DFT results

We ran r2SCAN + SOC + Boltzmann transport on Pd3Be (space group Cmcm) (remark: the same calculation in r2SCAN missed its lab check) and found that its phonon-limited resistivity at 295 K (along a) is 3.86 μΩ cm, its phonon-limited resistivity at 295 K (along b) is 5.95 μΩ cm, its phonon-limited resistivity at 295 K (along c) is 8.11 μΩ cm and its phonon-limited resistivity at 295 K (averaged over directions) is 5.45 μΩ cm.